Simulation summary

GGA-PBEsol run on ScFe2AlO6 in P4/mmm finished: magnetic moment = 0.5 μB/atom